Sc4Bi3Se [#65] by r²SCAN+rVV10 → reflectance (450 nm) 43 %, reflectance (550 nm) 41 %, reflectance (633 nm) 41 %, reflectance (650 nm) 41 %
LaAl3Ge2 [P63/mmc] by r2SCAN → reflectance (450 nm) 67 %, reflectance (550 nm) 63 %, reflectance (633 nm) 67 %, reflectance (650 nm) 68 %
RuPt2 [#139] by r2SCAN → reflectance (450 nm) 73 %, reflectance (550 nm) 74 %, reflectance (633 nm) 78 %, reflectance (650 nm) 78 %
Zr4O [#64] by r2SCAN → reflectance (450 nm) 55 %, reflectance (550 nm) 57 %, reflectance (633 nm) 57 %, reflectance (650 nm) 57 %
La2Ag3Ga [Pmm2] by r2SCAN → reflectance (450 nm) 48 %, reflectance (550 nm) 60 %, reflectance (633 nm) 61 %, reflectance (650 nm) 61 %
Sr5Ga5Si [P-6m2] by r2SCAN → reflectance (450 nm) 56 %, reflectance (550 nm) 53 %, reflectance (633 nm) 55 %, reflectance (650 nm) 55 %
NiGa2 [Fm-3m] by r2SCAN → reflectance (450 nm) 47 %, reflectance (550 nm) 47 %, reflectance (633 nm) 58 %, reflectance (650 nm) 61 %
LaScZn [#129] by r2SCAN → reflectance (450 nm) 59 %, reflectance (550 nm) 59 %, reflectance (633 nm) 58 %, reflectance (650 nm) 58 %
Sc2Ni6Ga [C2/m] by r2SCAN → reflectance (450 nm) 56 %, reflectance (550 nm) 58 %, reflectance (633 nm) 59 %, reflectance (650 nm) 60 %
Cu2Au2Zn [#12] by r2SCAN → reflectance (450 nm) 46 %, reflectance (550 nm) 66 %, reflectance (633 nm) 85 %, reflectance (650 nm) 87 %
CaNi2Si3 [#12] by r2SCAN → reflectance (450 nm) 47 %, reflectance (550 nm) 51 %, reflectance (633 nm) 51 %, reflectance (650 nm) 51 %
SrTaO3 [#74] by r2SCAN → reflectance (450 nm) 5 %, reflectance (550 nm) 15 %, reflectance (633 nm) 77 %, reflectance (650 nm) 82 %